GGA-PBEsol gives gamma-TaNO (+3% biaxial strain in the (001) plane) an energy relative to the unstrained structure of 34.54 meV per atom and a half-trace of the in-plane stress tensor (compression negative) of 13.36 GPa.
PET-OMat-S (machine-learned potential) gives a sheet of Ga4Te2SeS (-2% uniaxial strain along a shortest lattice vector) an energy relative to the unstrained structure of 2.748 meV per atom and a uniaxial stress as force per unit width (positive for tension) of -1.307 N/m.